DFT results

Compound & Space group & Method & Field gradient Vzz (Ag) [×10²¹ V/m²] & Field gradient's asymmetry (Ag) & Field gradient Vzz (Zr) [×10²¹ V/m²] & Field gradient's asymmetry (Zr) & Quadrupole coupling size (Zr) [MHz] & Highest NQR line (Zr) [MHz] \\
\hline
ZrAg$_{2}$F$_{6}$ & P4$_{2}$/mnm & r2SCAN & -3.09 & 0.89 & 3.22 & 0.37 & 13.7 & 4.00 \\